Calculated properties

Crystal & Symmetry & Method & Average volume per atom [Å³/atom] \\
\hline
RuCuGaAl & F4̄3m & HSE06 & 13.3 \\
TaMo₄ & R3̄m & PBEsol & 15.7 \\